Task: estimate the r2SCAN ΔSCF on r2SCAN+rVV10 geometries result for a C atom (bonded to 3 H and C; C-C 1.49 Å) of intact adsorbed acetone on OH-terminated amorphous Al₂O₃ (7.2 OH nm⁻²) (adsorption density 0.90 nm⁻²) (remark: not checked against measurements; one small patch, and a learned potential made the glass; the surface is metastable, as it has a lower form).
Answer: core-level C 1s binding-energy shift (relative to C bonded to 3 H and C in gaseous acetone) 0.46 eV, initial-state part of the C 1s shift (relative to C bonded to 3 H and C in gaseous acetone) 1.23 eV and final-state (screening) part of the C 1s shift (relative to C bonded to 3 H and C in gaseous acetone) -0.77 eV

Task: estimate the RPBE//rev-vdW-DF2 result for CoSi₂(110) with a mixed Co/Si surface termination, covered by an acac adlayer (1.21 nm² cell, acac: acetylacetonate) (remark: not checked against measurements; the surface itself rearranges).
Answer: average formation energy ΔE_form per adsorbed species at 4.1 adsorbates/nm², with gaseous CH₄, H₂O and H₂ as references 6.90 eV

Q: What does r2SCAN + Boltzmann transport give for D019 Al3Y(0001) with 8.0 O atoms per nm², deposited at random and annealed (2-sample average, 137 Å² lateral cell) (remark: this method missed its lab check on pure metals)?
A: The surface diffuseness 1 − p (0 = fully specular) is 0.706 and the surface-scattering contribution to the resistivity–thickness product per surface, thick-film limit is 42.34 μΩ cm nm.

Task: estimate the LAK on r2SCAN geometries result for a Zn atom (bonded to 3 O; to 4 O without the defect; 2.39 Å from the defect) at an O vacancy holding one H (charge +1; as H on metal; the missing O was bonded to 4 Zn; nearest metals Zn at 1.7 Å, Zn at 2.0 Å, Zn at 2.4 Å, Zn at 2.6 Å and Zn at 3.4 Å) in a-InZnO (In:Zn = 1:3) (remark: such values missed their lab check; a learned potential made the glass; includes a lasting rearrangement of the glass).
Answer: ⁶⁷Zn quadrupolar coupling constant C_Q 51.0 MHz

Task: estimate the HSE06 ΔSCF on r2SCAN+rVV10 geometries result for a surface Si atom (bonded to 4 O; 1.0 Å below the surface's top heavy atom; one of 4 alike) of α-cristobalite SiO2(101) with 4.9 Si-H per nm² (remark: its lab check passed, but had no case like this).
Answer: Si 2p3/2 binding energy (referenced to the vacuum level, calibrated to one measured line) 108.38 eV and Si 2p3/2 binding energy shift relative to the substrate peak 0.02 eV

Task: estimate the ωB97M-V//PBE0-D3(BJ) result for the gas-phase reaction Si(NMe2)3(hmds) → Si(NMe2)3 + hmds (hmds: bis(trimethylsilyl)amido) (remark: not checked against measurements).
Answer: BDE_298 491.3 kJ mol⁻¹, Gibbs free energy of reaction at 298 K and 1 bar 411 kJ mol⁻¹, Gibbs free energy of reaction at 500 K and 1 bar 358 kJ mol⁻¹ and Gibbs free energy of reaction at 700 K and 1 bar 306 kJ mol⁻¹

Task: estimate the CCSD(T)//ωB97X-D3(BJ) result for the gas-phase dissociative ionization e⁻ + GeMe2 → GeMe + CH3⁺ + 2 e⁻ (remark: not checked against measurements; a structure keeps a stray imaginary mode).
Answer: thermochemical onset at 0 K 12.54 eV

Q: What does RPBE give for the bcc W(110) / D022 Al3Ti(112) junction (bottom layer first, 12 lower to 3 upper surface cells, strain at most 1.1%, close-packed rows parallel) (remark: the same calculation in r2SCAN missed its lab check; an idealized interface)?
A: The work of adhesion between the lower W and the upper Al₃Ti is 3.85 J m⁻².

Task: estimate the a collision-limit estimate on PBE0-D3(BJ) with Lindemann falloff result for the gas-phase reaction BH2Br → BHBr + H (remark: not checked against measurements).
Answer: upper bound on the rate constant as log10(k/s⁻¹), 300 °C, 100 Pa N₂ -26.1

Q: What does CCSD(T)//ωB97X-D3(BJ) give for gaseous SiFClBr2 (name: dibromochlorofluorosilane)?
A: The vertical ionization potential is 11.24 eV and the IE_ad is 10.77 eV.

Q: What does DFT-PBEsol give for the antipolar Pbca phase of Hf₀.₅Zr₀.₅O₂ with Cr substituted on 6.25% of the cation sites and 1.56% of the O sites vacant for charge compensation (zero external stress, random alloy modelled by one Hf₁₅Zr₁₅Cr₂O₆₃ SQS) (remark: not checked against measurements)?
A: The minimum pseudocubic lattice parameter is 5.005 Å, the intermediate pseudo-cubic cell parameter is 5.045 Å and the largest pseudocubic lattice parameter is 5.205 Å.

Task: estimate the optB88-vdW//rev-vdW-DF2 result for the reaction ring-C6* → chain-C6* on Si-terminated C54-TiSi2(111) (chain-C6: a chain of bare carbon atoms, ring-C6: a ring of bare carbon atoms) (remark: the same calculation in rev-vdW-DF2 missed its lab check; the surface itself rearranges).
Answer: barrier height from the adsorbed reactant to the transition state 1.11 eV

Task: estimate the harmonic transition-state theory on r2SCAN+rVV10//rev-vdW-DF2 result for the reaction NCCN* → CCN* + N* on Rh(211) (remark: the same calculation in rev-vdW-DF2 missed its lab check on barriers; the slab's lower magnetic state isn't used).
Answer: log10 of the rate constant of the forward reaction in s⁻¹ at 200 °C 1.8, log10 of the rate constant of the forward reaction in s⁻¹ at 300 °C 3.9, log10 of the rate constant of the forward reaction in s⁻¹ at 400 °C 5.4 and log10 of the site-normalized backward rate constant in s⁻¹ at unit coverages, 300 °C -3.6

Task: estimate the rev-vdW-DF2//r2SCAN+rVV10 result for the reaction Mo(NtBu)2(NMe2)2 → Mo(NtBu)2(NMe2)* + NMe2* (Mo(NtBu)2(NMe2)2 = bis(tert-butylimido)bis(dimethylamido)molybdenum) at a full inhibitor layer of (dimethylamino)trimethylsilane (bound by SiMe3(NMe2) → SiC5H14N* + ½ H2; 2.0 per nm²), less one molecule per cell, on bare W(110) slab (cell footprint 1.48 nm²) (remark: not checked against measurements; the inhibitors move aside, over an unknown barrier).
Answer: E(adsorbed products) − E(separated reactants) -2.92 eV

Task: estimate the PBEsol on HSE06 geometries result for interstitial N in 3C-SiC (space group F-43m) (3C polytype, charge +2, spin 1/2, about C2v symmetry, nucleus: C with 4 Si at 1.83 to 1.90 Å, 2.72 Å from the atom with the most spin, mean of 4 alike).
Answer: carbon-13 contact hyperfine coupling 7.53 MHz, ¹³C anisotropic hyperfine parameter b (A∥ = a + 2b) 2.12 MHz and Voronoi spin population of the atom 0.018 electrons

Q: What does rev-vdW-DF2 give for P-doped Pd(111) (one substitutional dopant, site 2.3 Å below the surface) (P shifts off the site during geometry optimization) (remark: this method missed its lab check on pure metals)?
A: The substitution energy of P for Pd (P referenced to gas-phase PH₃ minus 3/2 H₂, Pd to solid Pd) is -1.51 eV and the segregation energy E_seg with respect to the same type of site at a depth of 4.5 Å (negative if this site is favoured) is -0.23 eV.

Task: estimate the PBE0-D3(BJ)//ωB97X-D3(BJ) result for the ZrCl₄⁻ + C₂H₄ channel of dissociative attachment to ZrCl₄(C₂H₄) in the gas phase (remark: not checked against measurements).
Answer: thermochemical onset at 0 K -1.36 eV

Task: estimate the RPBE + dilute-defect thermodynamics result for Hf on the Si site in HfSi (space group Pnma) (remark: not checked against measurements).
Answer: effective defect formation energy E_f,eff from the local Arrhenius slope of concentration at 300 °C, stoichiometric compound 4.87 eV, apparent defect formation energy at 300 °C, 0.2 at.% excess Hf 0.87 eV and apparent defect formation energy at 300 °C, 0.2 at.% excess Si 7.76 eV

Q: What does DFT-r2SCAN give for V₃Ga₂N (space group P4₁32) (relaxed using the r2SCAN functional) (remark: a lower, magnetic state may exist)?
A: The specific Sharvin conductance, (001) plane is 0.171 ×10¹⁵ S/m², the specific Sharvin conductance, (110) plane is 0.175 ×10¹⁵ S/m² and the specific Sharvin conductance, (111) plane is 0.176 ×10¹⁵ S/m².

Q: What does transition-state theory on r2SCAN+rVV10 give for the reaction Si-O + H2O → Si-OH + H-O of one molecule with one Si-O bond in amorphous silicon oxyfluoride (SiOF) whose F atomic fraction is 7% (represented by Si₃₆F₈O₆₈) (attack at the Si of one SiO4 unit, 1.63 Å bond taken as typical, leaving O shared by 2 Si with a bridging angle of 130°) (remark: not checked against measurements; the glass is a bond-switching model; no tunnelling or back reaction)?
A: The log₁₀(k_0/s⁻¹) at 900 °C, with the zero-point term absorbed into the prefactor k_0 is 13.2.

Q: What does transition-state theory on HSE06-D3(BJ)//r2SCAN+rVV10 give for the etch step (*Si)GeH2(OH) → *SiH + GeH(OH)(g) (GeH(OH) leaving) on H/Si(111) at a coverage of one H on every top-layer Si atom (computational cell spanning 1.15 nm² in the surface plane) (remark: r2SCAN+rVV10 missed its lab check on barriers)?
A: The decadic logarithm of the rate coefficient in s⁻¹ for passage over the barrier at 25 °C is -12.7, the decadic logarithm of the rate coefficient in s⁻¹ for passage over the barrier at 250 °C is -1.7 and the decadic logarithm of the rate coefficient in s⁻¹ for passage over the barrier at 600 °C is 4.2.

Q: What does binary-encounter-Bethe (BEB) theory on Hartree-Fock orbitals with an ωB97M-V threshold give for gaseous TiEtCl2 (name: dichloro(ethyl)titanium) (remark: not checked against measurements; Hartree-Fock's electronic state may differ from DFT's)?
A: The Maxwellian-averaged ionization rate coefficient at an electron temperature of 2 eV is 3.8e-16 m³/s, the Maxwellian-averaged ionization rate coefficient at an electron temperature of 3 eV is 3e-15 m³/s, the Maxwellian-averaged ionization rate coefficient at an electron temperature of 5 eV is 1.9e-14 m³/s and the Maxwellian-averaged ionization rate coefficient at an electron temperature of 10 eV is 1e-13 m³/s.

Task: estimate the ωB97M-V with measured sublimation enthalpies result for molybdenum deposition via Mo(C₆H₆)₂(g) + 6 H₂(g) → Mo(s) + 6 C₂H₄(g) (remark: this method missed its lab check).
Answer: change in enthalpy on reaction, ΔH, at 298 K -0.71 eV

Task: estimate the HSE06-D3(BJ)//r2SCAN+rVV10 result for the reaction Hf(NEtMe)4 → Hf(NEtMe)3* + NEtMe* (with further changes of bonds; Hf(NEtMe)4 = tetrakis(ethylmethylamido)hafnium) on wurtzite CoO(0001) with 5.7 bridging OH per nm² (a model of native cobalt oxide) (cell footprint 1.40 nm²) (remark: r2SCAN+rVV10 missed its lab check on barriers; a higher saddle may lie on the way; includes a rearrangement of the surface).
Answer: activation energy from the adsorbed state 0.94 eV